Formula; System; Functional; Remark; Result
gas-phase reaction SiMe3(CF3) → SiMe2(CF3) + Me; -; a collision-limit estimate on CCSD(T)//PBE0-D3(BJ); not checked against measurements; "maximum possible log10 k∞ at 200 °C, k∞ in s⁻¹ -24.0; maximum possible log10 k∞ at 300 °C, k∞ in s⁻¹ -16.5; maximum possible log10 k∞ at 400 °C, k∞ in s⁻¹ -11.3"
gas-phase reaction ZnMe(OMe) → ZnMe + OMe; -; a collision-limit estimate on ωB97M(2)//PBE0-D3(BJ); not checked against measurements; "maximum possible log10 k∞ at 200 °C, k∞ in s⁻¹ -23.1; maximum possible log10 k∞ at 300 °C, k∞ in s⁻¹ -16.0; maximum possible log10 k∞ at 400 °C, k∞ in s⁻¹ -11.0"
the gas-phase reaction Ni(CO)3(py) → Ni(CO)3 + pyridine; py: pyridine; a collision-limit estimate on CCSD(T)//PBE0-D3(BJ); not checked against measurements; "maximum possible log10 k∞ at 200 °C, k∞ in s⁻¹ 7.4; maximum possible log10 k∞ at 300 °C, k∞ in s⁻¹ 9.2; maximum possible log10 k∞ at 400 °C, k∞ in s⁻¹ 10.5"
the gas-phase reaction MoO2Cl2(thf) → MoO2Cl2 + THF; thf: tetrahydrofuran; a collision-limit estimate on ωB97M(2)//PBE0-D3(BJ); "not checked against measurements; at the collision or kT/h limit"; maximum possible log10 k∞ at 300 °C, k∞ in s⁻¹ 13.1
gas-phase reaction Fe(cod)(CO)3 → Fe(cod)(CO)2 + CO; cod: 1,5-cyclooctadiene; a collision-limit estimate on CCSD(T)//PBE0-D3(BJ); not checked against measurements; "maximum possible log10 k∞ at 200 °C, k∞ in s⁻¹ 2.9; maximum possible log10 k∞ at 300 °C, k∞ in s⁻¹ 5.7; maximum possible log10 k∞ at 400 °C, k∞ in s⁻¹ 7.6"
gas-phase reaction YMeCl2 → YCl2 + Me; -; a collision-limit estimate on r2SCAN-D4//PBE0-D3(BJ); not checked against measurements; "maximum possible log10 k∞ at 200 °C, k∞ in s⁻¹ -11.9; maximum possible log10 k∞ at 300 °C, k∞ in s⁻¹ -6.8; maximum possible log10 k∞ at 400 °C, k∞ in s⁻¹ -3.3"
gas-phase reaction Si(NEtMe)(OMe)3 → Si(NEtMe)(OMe)2 + OMe; -; a collision-limit estimate on ωB97M(2)//PBE0-D3(BJ); not checked against measurements; "maximum possible log10 k∞ at 200 °C, k∞ in s⁻¹ -37.1; maximum possible log10 k∞ at 300 °C, k∞ in s⁻¹ -27.2; maximum possible log10 k∞ at 400 °C, k∞ in s⁻¹ -20.3"
the gas-phase reaction Si(NMe2)3(OCH2CF3) → Si(NMe2)3 + OCH2CF3; -; a collision-limit estimate on CCSD(T)//PBE0-D3(BJ); not checked against measurements; "maximum possible log10 k∞ at 200 °C, k∞ in s⁻¹ -36.9; maximum possible log10 k∞ at 300 °C, k∞ in s⁻¹ -26.7; maximum possible log10 k∞ at 400 °C, k∞ in s⁻¹ -19.6"
gas-phase reaction SiCl3(NEt2) → SiCl3 + NEt2; -; a collision-limit estimate on ωB97M(2)//PBE0-D3(BJ); not checked against measurements; "maximum possible log10 k∞ at 200 °C, k∞ in s⁻¹ -26.0; maximum possible log10 k∞ at 300 °C, k∞ in s⁻¹ -18.0; maximum possible log10 k∞ at 400 °C, k∞ in s⁻¹ -12.4"
gas-phase reaction GeCl3(dmae) → GeCl3 + dmae; dmae: 2-dimethylaminoethoxo; a collision-limit estimate on r2SCAN-D4//PBE0-D3(BJ); not checked against measurements; "maximum possible log10 k∞ at 200 °C, k∞ in s⁻¹ -14.1; maximum possible log10 k∞ at 300 °C, k∞ in s⁻¹ -8.0; maximum possible log10 k∞ at 400 °C, k∞ in s⁻¹ -3.7"
gas-phase reaction AsCl2(OH) → AsCl2 + OH; -; a collision-limit estimate on CCSD(T)//PBE0-D3(BJ); not checked against measurements; "maximum possible log10 k∞ at 200 °C, k∞ in s⁻¹ -20.7; maximum possible log10 k∞ at 300 °C, k∞ in s⁻¹ -14.0; maximum possible log10 k∞ at 400 °C, k∞ in s⁻¹ -9.3"
gas-phase reaction LaCp2(SMe) → LaCp2 + SMe; -; a collision-limit estimate on r2SCAN-D4//PBE0-D3(BJ); not checked against measurements; "maximum possible log10 k∞ at 200 °C, k∞ in s⁻¹ -21.2; maximum possible log10 k∞ at 300 °C, k∞ in s⁻¹ -14.4; maximum possible log10 k∞ at 400 °C, k∞ in s⁻¹ -9.6"
gas-phase reaction Zr(iBu)Cl3 → ZrCl3 + iBu; -; a collision-limit estimate on ωB97M(2)//PBE0-D3(BJ); not checked against measurements; "maximum possible log10 k∞ at 200 °C, k∞ in s⁻¹ -11.8; maximum possible log10 k∞ at 300 °C, k∞ in s⁻¹ -6.3; maximum possible log10 k∞ at 400 °C, k∞ in s⁻¹ -2.4"
gas-phase reaction HfCl3(SH) → HfCl3 + SH; -; a collision-limit estimate on ωB97M-V//PBE0-D3(BJ); not checked against measurements; "maximum possible log10 k∞ at 200 °C, k∞ in s⁻¹ -25.6; maximum possible log10 k∞ at 300 °C, k∞ in s⁻¹ -18.2; maximum possible log10 k∞ at 400 °C, k∞ in s⁻¹ -13.0"
gas-phase reaction WFCl5 → WFCl4 + Cl; -; a collision-limit estimate on ωB97M(2)//PBE0-D3(BJ); not checked against measurements; "maximum possible log10 k∞ at 200 °C, k∞ in s⁻¹ -6.2; maximum possible log10 k∞ at 300 °C, k∞ in s⁻¹ -2.1; maximum possible log10 k∞ at 400 °C, k∞ in s⁻¹ 0.8"
gas-phase reaction CuCl(PH3) → CuCl + PH3; -; a collision-limit estimate on CCSD(T)//PBE0-D3(BJ); not checked against measurements; "maximum possible log10 k∞ at 200 °C, k∞ in s⁻¹ -2.4; maximum possible log10 k∞ at 300 °C, k∞ in s⁻¹ 1.0; maximum possible log10 k∞ at 400 °C, k∞ in s⁻¹ 3.4"
gas-phase reaction AlMe2Br → AlMe2 + Br; -; a collision-limit estimate on PBE0-D3(BJ); not checked against measurements; "maximum possible log10 k∞ at 200 °C, k∞ in s⁻¹ -31.4; maximum possible log10 k∞ at 300 °C, k∞ in s⁻¹ -23.1; maximum possible log10 k∞ at 400 °C, k∞ in s⁻¹ -17.3"
the gas-phase reaction IrCp(CO)(NH3) → IrCp(NH3) + CO; -; a collision-limit estimate on PBE0-D3(BJ); not checked against measurements; "maximum possible log10 k∞ at 200 °C, k∞ in s⁻¹ -13.1; maximum possible log10 k∞ at 300 °C, k∞ in s⁻¹ -7.5; maximum possible log10 k∞ at 400 °C, k∞ in s⁻¹ -3.6"
the gas-phase reaction ZrCp2Me2 → ZrCp2Me + Me; -; a collision-limit estimate on CCSD(T)//PBE0-D3(BJ); not checked against measurements; "maximum possible log10 k∞ at 200 °C, k∞ in s⁻¹ -9.6; maximum possible log10 k∞ at 300 °C, k∞ in s⁻¹ -4.6; maximum possible log10 k∞ at 400 °C, k∞ in s⁻¹ -1.2"
gas-phase reaction InCl3(AsH3) → InCl3 + AsH3; -; a collision-limit estimate on ωB97M(2)//PBE0-D3(BJ); not checked against measurements; "maximum possible log10 k∞ at 200 °C, k∞ in s⁻¹ 10.4; maximum possible log10 k∞ at 300 °C, k∞ in s⁻¹ 11.5; maximum possible log10 k∞ at 400 °C, k∞ in s⁻¹ 12.3"
gas-phase reaction PtMe2(cod) → PtMe2 + cod; cod: 1,5-cyclooctadiene; a collision-limit estimate on r2SCAN-D4//PBE0-D3(BJ); not checked against measurements; "maximum possible log10 k∞ at 200 °C, k∞ in s⁻¹ -6.0; maximum possible log10 k∞ at 300 °C, k∞ in s⁻¹ -1.4; maximum possible log10 k∞ at 400 °C, k∞ in s⁻¹ 1.7"
gas-phase reaction TiBr(NMe2)3 → Ti(NMe2)3 + Br; -; a collision-limit estimate on PBE0-D3(BJ); not checked against measurements; "maximum possible log10 k∞ at 200 °C, k∞ in s⁻¹ -28.0; maximum possible log10 k∞ at 300 °C, k∞ in s⁻¹ -20.1; maximum possible log10 k∞ at 400 °C, k∞ in s⁻¹ -14.6"
gas-phase reaction SnH2Br2 → SnH2Br + Br; -; a collision-limit estimate on CCSD(T)//PBE0-D3(BJ); not checked against measurements; "maximum possible log10 k∞ at 200 °C, k∞ in s⁻¹ -18.8; maximum possible log10 k∞ at 300 °C, k∞ in s⁻¹ -12.6; maximum possible log10 k∞ at 400 °C, k∞ in s⁻¹ -8.2"
gas-phase reaction Zr(OMe)4(py) → Zr(OMe)4 + pyridine; py: pyridine; a collision-limit estimate on r2SCAN-D4//PBE0-D3(BJ); not checked against measurements; "maximum possible log10 k∞ at 200 °C, k∞ in s⁻¹ 11.4; maximum possible log10 k∞ at 300 °C, k∞ in s⁻¹ 12.5"
gas-phase reaction BI2 → BI + I; -; a collision-limit estimate on ωB97M(2)//PBE0-D3(BJ); not checked against measurements; "maximum possible log10 k∞ at 200 °C, k∞ in s⁻¹ -7.9; maximum possible log10 k∞ at 300 °C, k∞ in s⁻¹ -3.9; maximum possible log10 k∞ at 400 °C, k∞ in s⁻¹ -1.1"
gas-phase reaction HfCl2(NMe2)2 → HfCl(NMe2)2 + Cl; -; a collision-limit estimate on CCSD(T)//PBE0-D3(BJ); not checked against measurements; "maximum possible log10 k∞ at 200 °C, k∞ in s⁻¹ -41.2; maximum possible log10 k∞ at 300 °C, k∞ in s⁻¹ -31.1; maximum possible log10 k∞ at 400 °C, k∞ in s⁻¹ -24.0"
gas-phase reaction CoBr → Co + Br; -; a collision-limit estimate on ωB97M-V//PBE0-D3(BJ); not checked against measurements; "maximum possible log10 k∞ at 200 °C, k∞ in s⁻¹ -17.0; maximum possible log10 k∞ at 300 °C, k∞ in s⁻¹ -11.4; maximum possible log10 k∞ at 400 °C, k∞ in s⁻¹ -7.5"
gas-phase reaction SeMeEt → SeMe + Et; -; a collision-limit estimate on ωB97M-V//PBE0-D3(BJ); not checked against measurements; "maximum possible log10 k∞ at 200 °C, k∞ in s⁻¹ -8.8; maximum possible log10 k∞ at 300 °C, k∞ in s⁻¹ -4.0; maximum possible log10 k∞ at 400 °C, k∞ in s⁻¹ -0.6"
the gas-phase reaction [BeH2]2 → 2 BeH2; -; a collision-limit estimate on r2SCAN-D4//PBE0-D3(BJ); not checked against measurements; "maximum possible log10 k∞ at 200 °C, k∞ in s⁻¹ 0.2; maximum possible log10 k∞ at 300 °C, k∞ in s⁻¹ 3.0; maximum possible log10 k∞ at 400 °C, k∞ in s⁻¹ 5.0"
gas-phase reaction SI2 → SI + I; -; a collision-limit estimate on r2SCAN-D4//PBE0-D3(BJ); "not checked against measurements; spin-orbit coupling is treated only roughly"; "maximum possible log10 k∞ at 200 °C, k∞ in s⁻¹ -0.6; maximum possible log10 k∞ at 300 °C, k∞ in s⁻¹ 2.2; maximum possible log10 k∞ at 400 °C, k∞ in s⁻¹ 4.2"
gas-phase reaction CH2I2 → CH2I + I; -; a collision-limit estimate on ωB97M-V//PBE0-D3(BJ); not checked against measurements; "maximum possible log10 k∞ at 200 °C, k∞ in s⁻¹ -5.4; maximum possible log10 k∞ at 300 °C, k∞ in s⁻¹ -1.5; maximum possible log10 k∞ at 400 °C, k∞ in s⁻¹ 1.2"
gas-phase reaction BH(NMe2)2 → B(NMe2)2 + H; -; a collision-limit estimate on CCSD(T)//PBE0-D3(BJ); not checked against measurements; "maximum possible log10 k∞ at 200 °C, k∞ in s⁻¹ -31.8; maximum possible log10 k∞ at 300 °C, k∞ in s⁻¹ -23.3; maximum possible log10 k∞ at 400 °C, k∞ in s⁻¹ -17.3"